According to r2SCAN+rVV10+SOC, a sheet of SnPtS2Se2 (C2/m) (3 layers) has a hole effective mass mh* harmonically averaged over directions of 0.334 m₀.
According to LDA, ZnInAlO4 (Imma) (remark: doubtful) has a hole effective mass mh* harmonically averaged over directions of 1.294 m₀.
At the PBE level, Zr2IrAuSn2 (R3m) (remark: doubtful) shows a hole effective mass mh* harmonically averaged over directions of 0.514 m₀.
At the r2SCAN+D3(BJ) level, SnPt2S2Se4 (C2) shows a hole effective mass mh* harmonically averaged over directions of 0.689 m₀.
According to r²SCAN, Al4PAsSb2 (Cm) has a hole effective mass mh* harmonically averaged over directions of 0.237 m₀.
At the PBEsol level, MgZnSn2O6 (R3) shows a hole effective mass mh* harmonically averaged over directions of 1.996 m₀, a modulus of rigidity (Hill average) of 64.26 GPa, a Young's modulus (Voigt–Reuss–Hill average) of 169.6 GPa, a C11 of 290.1 GPa, a C12 of 136.2 GPa and a C13 of 91.15 GPa.
According to PBE+D3(BJ), a 2D sheet of In3Se2S (Cm) (2 layers) has a hole effective mass mh* harmonically averaged over directions of 6.494 m₀.
According to LDA, a 2D sheet of Sn3SSe5 (Cm) (2 layers) has a hole effective mass mh* harmonically averaged over directions of 0.372 m₀.
At the LDA level, Mg3PbO4 (I4mm) (remark: doubtful) shows a hole effective mass mh* harmonically averaged over directions of 1.605 m₀.
According to LDA, AlInGa2O6 (Cm) (remark: doubtful) has a hole effective mass mh* harmonically averaged over directions of 0.755 m₀.
According to LDA, Ag2Al2Se3S (C2) has a hole effective mass mh* harmonically averaged over directions of 0.410 m₀ and an E_mix (ref. AgAlSe2 and AgAlS2, both I-42d) of 2.485 meV atom⁻¹.
According to PBE+D3(BJ), CdZnCl4 (C2/m) (remark: doubtful) has a hole effective mass mh* harmonically averaged over directions of 1.365 m₀.